1. SiN(CH3)2* + H* → HN(CH3)2* + Si* on the silicon-terminated (112) surface of tetragonal MoSi2: r2SCAN+rVV10//rev-vdW-DF2 (remark: not checked against measurements) reaction energy (each species adsorbed separately) -0.14 eV
2. first transition state in the aqueous cleavage of the Si-H bond of SiH(SiH3)2-H (a cluster model of silicon) by F⁻, 1 further explicit water, etchant at 1 mol/L, associative path; at this point: Si-F forms: B3LYP-D4/C-PCM Si-H distance (bond to the leaving group) 1.486 Å, magnitude of the imaginary frequency 97 cm-1, Si-F distance (forming bond) 2.220 Å, angle between the forming bond and the bond to the leaving group 82 degrees
3. hydroxylated α-Al2O3(0001), with 15.3 bridging OH per nm², Al atom (in CH3AlCl; bonded to C and Cl, and to 3 O of the surface) of the adsorbed product of the step O-H* + AlMe2Cl → O-AlMeCl* + CH4, coverage 0.73 per nm²: PBEsol ΔSCF on r2SCAN+rVV10 geometries (remark: its lab check passed, but had no case like this; the product may have lower forms) core-level Al 2p3/2 binding-energy shift (relative to the substrate's own line) 0.34 eV
4. the 180° domain wall on (100) in polar orthorhombic (Pca21) ZrO2, with the tetragonal pattern reversed and the polar layers in register: HSE06 on r2SCAN+rVV10 geometries (remark: not checked against measurements) wall energy 302.8 mJ/m², barrier for the whole wall to move one step (with oxygen staying in its cation tetrahedron) 822.7 mJ/m²
5. cyclo[CCCHCHCH] adsorbed on Ni/Si-terminated NiSi(111) precovered with 13.0 Si per nm², periodic surface cell of 1.16 square nanometres: rev-vdW-DF2 shortest bond from adsorbate C to surface Si 1.86 Å, longest C-C bond length within the adsorbate 1.51 Å, C-H bond length within the adsorbate 1.09 Å
6. InGaZnO4 (amorphous, bare surface), B atom (in BCl2; bonded to 2 Cl, and to O of the surface) of reacted BCl3 (split into BCl2 (on O and Zn) and Cl (on Ga)), adsorbed at an areal density of 0.86/nm²: r2SCAN on r2SCAN+rVV10 geometries (remark: one small patch, and a learned potential made the glass; other products may be lower) Bader charge of B (ground state) 2.15 e, Bader charge of B (with the core hole, counting its charge) 1.25 e, adsorbate's gain of Bader electrons with the core hole (which overstates the charge transfer) 0.57
7. dissociation of adsorbed CH2NH into CH2N* and H* on Al-terminated θ-CuAl2(001): r2SCAN+rVV10//rev-vdW-DF2 (remark: not checked against measurements) reaction energy (each species adsorbed separately) 0.73 eV
8. GeMgNi (Pnma, no. 62), (111) single crystal, transport along [1-10], fully diffuse surface scattering (p = 0): r2SCAN + a Boltzmann size-effect model (remark: not checked against measurements; its bulk resistivity comes from a calculation that missed its lab check) thin-film resistivity at 295 K (5 nm thick) 46.7 μΩ cm, thin-film resistivity at 295 K (10 nm thick) 36.6 μΩ cm, thin-film resistivity at 295 K (20 nm thick) 31.0 μΩ cm
9. CH3CH2I_ads on tungsten (110): detailed balance with unit sticking on RPBE//rev-vdW-DF2 (remark: the same calculation in rev-vdW-DF2 missed its lab check on binding energies) log10 of the desorption rate constant in s⁻¹ (200 °C) 11.2, log10 of the desorption rate constant in s⁻¹ (300 °C) 12.0, log10 of the desorption rate constant in s⁻¹ (400 °C) 12.5
10. breakup of the free negative ion SbF2Br⁻ into SbF2 and Br⁻ fragments: ωB97M-V//ωB97X-D3(BJ) (remark: not checked against measurements) dissociation energy at 0 K 1.27 eV
11. a-TiO2, reaction Ti-O + HF → Ti-F + H-O of one molecule with one Ti-O bond, mean value for 3 representative bonds: r2SCAN+rVV10 (remark: this method missed its lab check on reaction energies; a learned potential made the glass; the search is unsure in glasses with a metal; many such bonds gave no path; at some sites the attacked bond doesn't fully break) reaction energy (from the free gas and the empty glass, negative if favourable) -0.08 eV
12. monoclinic (P21/c) HfO2 with Al on 6.25% of the cation sites and compensating vacancies on 1.56% of the O sites, clamped to the polar phase's (111) plane at +1% biaxial strain, in its own lowest orientation, one quasi-random Hf30Al2O63 cell: DFT (PBEsol) (remark: not checked against measurements; the monoclinic phase is strongly distorted) energy relative to the polar Pca21 film 25.8 meV per formula unit
13. Al(C2H5)(CH3)(a) → Al(CH3)(a) + C2H5(a) at the Al-terminated Al3Ta(110) surface: RPBE//rev-vdW-DF2 (remark: this method puts whole depositions too far uphill) reaction energy (each species adsorbed separately) 0.13 eV
14. gaseous c-C4H6F2, name: 1,1-difluorocyclobutane: ωB97M-V without VV10//ωB97X-D3(BJ) dipole moment 2.52 D, mean static electronic polarizability 7.25 Å³
15. CO adsorbed on TiN(111), with a full layer of O in the places of the next N, coverage 1.08 per nm², intact: r2SCAN+rVV10 (remark: an idealized termination) shortest nonbonded distance from adsorbate C to surface Ti 3.78 Å, largest change in C-O bond length on adsorption 0.000 Å
16. elementary step Ir(CH2CHCH2)3* + * → Ir(CH2CHCH2)2(CH2CHCH)* + H* on Ir(111): RPBE//rev-vdW-DF2 (remark: the barrier may be too low, as DFT didn't follow the whole path; no saddle, as the path falls straight to the products; the reactant is unbound in this method, so this means little) energy of the proposed path's top above the adsorbed reactant 0.91 eV
17. Ge substituting for one Ir atom at a depth of 0.6 Å in Si-terminated IrSi(011), lattice parameters b < a < c, Ge moves off the lattice site on relaxation: BEEF-vdW on rescaled rev-vdW-DF2 geometries (remark: the same calculation in rev-vdW-DF2 missed its lab check on pure metals; metastable, as the impurity lies lower away from the site; reference state: a whole plane shifted sideways, so it may depend on the slab's size) segregation energy (from the like site 3.5 Å deep, negative if this site is favored) -1.26 eV
18. bare (110) face of copper, reaction SiMe3(NMe2) → SiMe3* + NMe2* (SiMe3(NMe2) = (dimethylamino)trimethylsilane), 1.08 nm² periodic slab model: optB88-vdW//r2SCAN+rVV10 (remark: not checked against measurements) reaction energy (from the separated reactants to the adsorbed products) -0.82 eV
19. initially bare Ge(100), with buckled dimers (p(2×2)), after adsorbing 1.6 HCl per nm², 1.28 nm² cell: HSE06//r2SCAN+rVV10 (remark: r2SCAN+rVV10 missed its lab check on level shifts) highest occupied level of the slab (relative to vacuum) -5.69 eV, lowest unoccupied level of the slab (relative to vacuum) -4.59 eV
20. CoH(PF3)4 on Co/Si-terminated CoSi(100) in the presence of preadsorbed silicon (12.8 × 10¹⁴ atoms/cm²), periodic surface cell of 1.56 square nanometres: r2SCAN+rVV10//rev-vdW-DF2 (remark: the same calculation in rev-vdW-DF2 missed its lab check on clean surfaces; the slab's lower magnetic state isn't used) adsorption energy (negative if bound) -0.70 eV, change in adsorption energy from the clean surface (positive if weaker) 0.14 eV
21. gas-phase reaction MoCl4(NH2) → MoCl3(NH2) + Cl: a collision-limit estimate on ωB97M-V//PBE0-D3(BJ) (remark: not checked against measurements) log10 of an upper bound on the high-pressure rate constant in s⁻¹ (200 °C) -7.4, log10 of an upper bound on the high-pressure rate constant in s⁻¹ (300 °C) -3.0, log10 of an upper bound on the high-pressure rate constant in s⁻¹ (400 °C) 0.1
22. solution-phase Si-Si bond oxidation of SiH2(OH)-SiH2F (Si cluster model, oxidizer: H2O2, solvent: water), microsolvated by 3 additional H2O, etchant at 1 M, multistep oxidative route, not the lowest identified: LC-ωPBE-D3(BJ)/SMD//B3LYP-D4 (remark: this method missed its lab check) Gibbs energy barrier at 25 °C (largest rise from the reactants or any minimum reached first) 113.1 kJ/mol
23. β-Si3N4(0001) with a mixed termination of 6.0 OH nm⁻² and 6.0 NH nm⁻², etch step (*N)2(*NH)Si(OH) + HF(g) → (*N)2SiF(OH)···*NH2 (HF adding across the Si-N back bond (to *NH)), lateral cell size: 1.50 nm²: rev-vdW-DF2//r2SCAN+rVV10 (remark: not checked against measurements; the surface is metastable, as it has a lower form) adsorption energy before reaction (negative if bound) -0.54 eV, reaction energy (from the separated reactants to the product) 0.37 eV
24. free-standing (0001) film of 8 cation layers cut from layered hexagonal (P63/mmc) GaN, Miller indices referred to a 3.3 × 3.3 × 4.7 Å cell, clean surface: LDA on r2SCAN+rVV10 geometries (remark: not checked against measurements) surface energy (mean of both faces) 0.5 J/m2, energy relative to the bulk wurtzite (P63mc) phase 565.0 meV per cation, energy of the crystal that it was cut from relative to the bulk wurtzite (P63mc) phase 486.9 meV per cation, magnitude of the difference between its faces' vacuum levels 0.00 eV